First-principles data

| Compound | Space group | measured | Method | Result |
|---|---|---|---|---|
| CuHgSbTeSe₂ | Cmc2₁ | - | r2SCAN+rVV10 | ρ_calc 6.85 g/cm³; E_hull (compound itself excluded from the hull) 91 meV/atom; cohesive energy E_c 2.72 eV atom⁻¹ |
| NaFe(SO₄)F | C2/c | - | r2SCAN+U | ρ_calc 3.36 g/cm³; E_hull (compound itself excluded from the hull) -19 meV/atom |
| K₄(B₃H₈)₂(B₁₂H₁₂) | C2/m | - | r2SCAN meta-GGA | ρ_calc 1.17 g/cm³; E_hull (compound itself excluded from the hull) 40 meV/atom; cohesive energy E_c 3.93 eV atom⁻¹ |
| K₂LiCrF₆ | Fm3̄m | - | r2SCAN+rVV10 | ρ_calc 3.40 g/cm³; E_hull (compound itself excluded from the hull) -43 meV/atom; cohesive energy E_c 4.49 eV atom⁻¹ |
| RbFe2F6 | Pnma | - | r2SCAN meta-GGA | ρ_calc 3.95 g/cm³; E_hull (compound itself excluded from the hull) -28 meV/atom; cohesive energy E_c 4.42 eV atom⁻¹; density of states at the Fermi level 0.50 per eV per atom |
| LiGaS₂ | P2₁2₁2₁ | LiGaS2 (Pna21): density = 2.94 g/cm³ (calculated X-ray density) | r2SCAN meta-GGA | ρ_calc 2.80 g/cm³; E_hull (compound itself excluded from the hull) 47 meV/atom; cohesive energy E_c 3.71 eV atom⁻¹ |
| LiUO3 | R3c | - | r2SCAN+U | ρ_calc 7.59 g/cm³; E_hull (compound itself excluded from the hull) -34 meV/atom |
| V₂NiP | I4̄2m | - | DFT (PBE) | ρ_calc 6.54 g/cm³; cohesive energy E_c 5.36 eV atom⁻¹; density of states at the Fermi level 0.74 per eV per atom |
| LaAuSi | P6̄m2 | - | r2SCAN meta-GGA | ρ_calc 8.59 g/cm³; E_hull (compound itself excluded from the hull) 13 meV/atom; cohesive energy E_c 4.94 eV atom⁻¹; density of states at the Fermi level 0.55 per eV per atom |
| Ti3Fe3BeGe2 | P-62m | - | r2SCAN meta-GGA | ρ_calc 6.45 g/cm³; cohesive energy E_c 4.82 eV atom⁻¹; density of states at the Fermi level 0.472 per eV per atom |
| LiNb2Te4 | P-3m1 | - | r2SCAN+D4 | ρ_calc 6.76 g/cm³; density of states at the Fermi level 0.555 per eV per atom |
| Zr₄GeAsTe₄ | P2/m | - | DFT (PBE) | ρ_calc 6.31 g/cm³; E_hull (compound itself excluded from the hull) 4 meV/atom; cohesive energy E_c 5.05 eV atom⁻¹; density of states at the Fermi level 0.34 per eV per atom |
| Ta2Mo2O11 | R-3m | - | r2SCAN meta-GGA | ρ_calc 5.13 g/cm³; E_hull (compound itself excluded from the hull) -4 meV/atom; cohesive energy E_c 6.45 eV atom⁻¹ |
| PbPd₃O₄ | Pm3̄n | - | DFT (PBE) | ρ_calc 9.34 g/cm³; E_hull (compound itself excluded from the hull) 41 meV/atom; cohesive energy E_c 3.90 eV atom⁻¹; density of states at the Fermi level 0.30 per eV per atom |
| PaSbAs | P4/nmm | - | r2SCAN meta-GGA | ρ_calc 9.52 g/cm³; cohesive energy E_c 4.70 eV atom⁻¹; density of states at the Fermi level 0.635 per eV per atom |
| URh₃Be₂ | P6/mmm | - | DFT (PBE) | ρ_calc 11.10 g/cm³; E_hull (compound itself excluded from the hull) 38 meV/atom; cohesive energy E_c 5.67 eV atom⁻¹; density of states at the Fermi level 1.10 per eV per atom |